Simulation summary

Formula; Space group; Method; Result
WRh₂Cu; I4/mmm, tetragonal; PBEsol; lowest optical phonon frequency at Γ (imaginary shown as negative) 139.8 1/cm
RbBr₂; C2/m, monoclinic; r2SCAN; maximum zone-centre vibrational frequency of the computational cell 209.6 1/cm